DFT results

r2SCAN+rVV10 with PBEsol's Born charges and ε∞ predicts that a (001) superlattice of perovskite BaTiO3 and BaZrO3 (3 and 1 cation planes in turn, stress-free, space group Pmc21, pseudocubic axes a ≤ b, single domain at 0 K and fixed strain) (remark: this method missed its lab check; the cell is polar, so this may be a frozen ferroelectric's response) has an average total (electronic + ionic) dielectric constant of 46.9, a static dielectric constant perpendicular to the layers of 85.3, a static k-value in the a direction of 27.7, a b-axis static k value of 27.7 and a static ε<sub>r</sub> along c of 85.3.
rev-vdW-DF2 predicts that ZrBr<sub>3</sub>(ads) → ZrBr<sub>2</sub>(ads) + Br(ads) on Al-terminated D023-ZrAl<sub>3</sub>(110) (remark: this method puts whole depositions too far uphill) has a surface reaction energy ΔE, each adsorbate in its own cell of -0.26 eV.
optB88-vdW//rev-vdW-DF2 gives the reaction TiCpCl3* → TiCpCl2* + Cl* on Si/Ti-terminated C54-TiSi2(131) (axes a < b < c) (remark: this method puts whole depositions too far uphill) a surface reaction energy ΔE, each adsorbate in its own cell of -1.52 eV.
transition-state theory on rev-vdW-DF2//r2SCAN+rVV10 predicts that the ligand transfer F* + B(CH3)3 → CH3* + BF(CH3)2, which hands CH3 to the added Al atom (originally bonded to 5 F) on α-AlF<sub>3</sub>(01-12) with a single AlF<sub>3</sub> ad-unit (1.92 nm² cell) (remark: r2SCAN+rVV10 missed its lab check on barriers; a higher saddle may lie on the way; the saddle covers only a later part of the step) has a log10 of the pseudo-first-order rate constant in s⁻¹ per free site, from the gas at 1 Torr and 150 °C of -7.1, a log10 of the pseudo-first-order rate constant in s⁻¹ per free site, from the gas at 1 Torr and 250 °C of -5.6, a log10 of the pseudo-first-order rate constant in s⁻¹ per free site, from the gas at 1 Torr and 350 °C of -4.5, a lg(k/s⁻¹) at 150 °C, reactant already adsorbed of -0.3, a lg(k/s⁻¹) at 250 °C, reactant already adsorbed of 2.3 and a lg(k/s⁻¹) at 350 °C, reactant already adsorbed of 4.0.
optB88-vdW on rev-vdW-DF2 geometries gives an ordered monolayer of the thiol C10H5F17S (R-SH → RS* + H*, R = 1H,1H,2H,2H-perfluorodecyl, H* on a surface anion) on rutile TiO<sub>2</sub>, clean (110) surface (2.09 molecules per nm², 2 per cell) (remark: not checked against measurements; sensitive to the slab's thickness) an energy change per molecule on reaction of the gas with the uncoated surface (negative if energy is released) of -2.12 eV.
LC-ωPBE-D3(BJ)/SMD//B3LYP-D4 gives the aqueous cleavage of the Ge-H bond of GeH3-H by water (helped by NH3) (3 further explicit waters, etchant at 1 mol/L, direct path with no adduct) (remark: this method missed its lab check) a G(reactant complex) − G(separated reactants) at 25 °C of 27.1 kJ mol⁻¹, a transition-state Gibbs energy with respect to the separated reactants at 25 °C (Ge-O bond forming, Ge-H bond breaking, hydrogen transfer) of 150.5 kJ mol⁻¹ and a Gibbs free energy of the product complex relative to the separated reactants at 25 °C of 25.5 kJ mol⁻¹.
optB86b-vdW on r2SCAN geometries gives dissolved Be in Ag (space group Fm-3m) (remark: the same calculation in r2SCAN missed its lab check on differences between solutes) a Q<sub>vac</sub> (equilibrium, from the most stable site) of 1.23 eV.
HSE06 at r2SCAN's lattice gives Mg on Si's site next to Ti on Si's site in 4H-SiC (space group P63mc) (4H polytype, charge -1, C1 symmetry) a mean separation of the defect's magnesium atom from 4 neighbouring carbon atoms of 2.096 angstrom.
r2SCAN ΔSCF on HSE06+D3(BJ) geometries predicts that an S atom (bonded to 1 O at 1.51 Å and 3 Mo at 2.36 to 2.40 Å; 1.5 Å from the defect's centre; 1.4 Å into the monolayer MoS2 from the interface) at an O dangling bond (backed by two Al) (charge +1; 0.1 Å into the amorphous Al2O3 from the interface) in a stack of a-Al<sub>2</sub>O<sub>3</sub> on monolayer MoS<sub>2</sub> (remark: atoms' shifts narrowly missed their lab check; one small model of the interface; includes a wider rearrangement of the stack; atoms move off their sites; the defect has rebonded away from its first site) has a S 2p BE shift with respect to the mean line of pristine 1L MoS<sub>2</sub> of 2.80 eV.
r2SCAN+rVV10 gives the molybdenum sulfide MoS<sub>2</sub> (space group P6<sub>3</sub>/mmc) (2H polytype, in shear on (10-10) along [-12-10], other stresses relaxed) (remark: past the first instability in r2SCAN+rVV10) a frequency of the softest non-translational phonon mode in a small supercell under 17.5% shear strain (negative values denote imaginary modes) of 0.56 THz.
r2SCAN+rVV10 gives the reaction Si-O + H2 → Si-H + H-O of one molecule with one Si-O bond in MgSiO<sub>3</sub> with an amorphous structure (at one 1.73 Å bond picked as typical, with the attacked Si bonded to 4 O, and the leaving O to 2 Si and 1 Mg at angles of 94° and 158° to the bond) (remark: this method missed its lab check on reaction energies; a learned potential made the glass; other bonds change too; the search is unsure in glasses with a metal) an energy change on reaction, starting from the free gas and the gas-free glass (negative when favoured) of 1.77 eV.
r2SCAN-D4//ωB97X-D3(BJ) gives W(CH<sub>3</sub>O)F<sub>5</sub> + CH<sub>3</sub>OH → W(CH<sub>3</sub>O)<sub>2</sub>F<sub>4</sub> + HF (gas-phase protonolysis) (remark: the same calculation in ωB97M-V missed its lab check on activation energies) a ΔH‡ (298 K, singlet path, vs. separated reactants) of 39.6 kJ mol⁻¹.
LAK on r2SCAN geometries gives an O atom (bonded to 3 In and 1 Ga; 3.62 Å from the defect) at an O vacancy with one H 2.1 Å away (charge -1; as H on metal; the missing O was bonded to 2 In and 1 Ga; the metals nearest to the vacant site are Ga at 1.5 Å, In at 1.7 Å, In at 2.3 Å, Ga at 3.8 Å and In at 3.9 Å) in amorphous oxide with a metal composition of In:Ga:Zn = 2:1:1 (remark: such values missed their lab check; a learned potential made the glass; metals trap two of the electrons, and in HSE06 such forms are almost never as stable as charge +1) a ¹⁷O quadrupole coupling C_Q (eQV_zz/h) of 2.78 MHz.
PBEsol with spin-orbit coupling gives an α-In2Se3-type monolayer of AlInSSe2 (Se-Al-S-In-Se from the bottom) (the polar form is the one with its fourfold metal below, in the reversed form with its fourfold metal above, on the polar form's lattice) (remark: not checked against measurements) an absolute Γ-point VBM position (referenced to the vacuum above) of -5.112 eV and an E<sub>C</sub>(Γ) − E<sub>vac</sub>,top of -3.727 eV.
DD-PBE0 on HSE06 geometries gives the Cr<sub>Zr</sub> defect in monoclinic ZrO<sub>2</sub> (charge -1, spin 3/2, about C1 symmetry, nucleus: Zr with 7 O at 2.05 to 2.27 Å, 3.12 Å from the atom with the most spin) (remark: not checked against measurements) a ⁹¹Zr quadrupole coupling constant C<sub>Q</sub> of -23.2 MHz.
r2SCAN ΔSCF on HSE06 geometries predicts that a Si atom (bonded to 2 N at 1.76 to 1.77 Å and 2 Si at 2.41 to 2.48 Å; 1.8 Å from the defect's centre; 4.5 Å into the amorphous Si3N4 from the interface at the Ga face (0001) of GaN) at an N vacancy (charge -1; 5.1 Å into the amorphous Si3N4 from the interface at the Ga face (0001) of GaN) in a stack of GaN capped with Si<sub>3</sub>N<sub>4</sub> on its polar surfaces (remark: atoms' shifts narrowly missed their lab check; one small model of the interface; includes a wider rearrangement of the stack; atoms move off their sites; a lower structure may be missing; the frozen core made Si's shifts 12% too large in test molecules) has a Si 2p chemical shift from the average binding energy in the bulk-like region of the amorphous Si<sub>3</sub>N<sub>4</sub> in the absence of the defect of -1.96 eV.